First-principles data

compound  space group  case  functional  remark  result
Si2Ta  P6222  Zr dopant on a Si site  optB86b-vdW on r2SCAN geometries  not checked against measurements  Zr impurity formation energy, referenced to bulk Zr and bulk Si 1.85 eV
step from cyclo[C(CH2)CCCHCH(O)]* and O* (initial state) to cyclo[C(CH)CCCHCH(O)]* and OH* (final state) on the Ir(100) facet  -  -  harmonic transition-state theory on optB88-vdW//rev-vdW-DF2  the same calculation in rev-vdW-DF2 missed its lab check on barriers  common logarithm of the rate constant of the forward reaction in s⁻¹ per site, at 200 °C and unit coverages 0.0; common logarithm of the rate constant of the forward reaction in s⁻¹ per site, at 300 °C and unit coverages 2.2; common logarithm of the rate constant of the forward reaction in s⁻¹ per site, at 400 °C and unit coverages 3.8; base-10 logarithm of the per-site reverse rate constant in s⁻¹ at 300 °C and unit coverages 4.9